Computed values

GFN1-xTB (tight binding) run on monoclinic CoNi3Si4 in Pm, No. 6 (remark: doubtful: it relaxed to a cell whose proportions differ from the given one's by over 8%) finished: V/N = 13 Å3/atom
HSE06@PBE run on WMoO6 in P4mm, +2% biaxial strain in the (001) plane finished: theoretical bandgap = 1.8 eV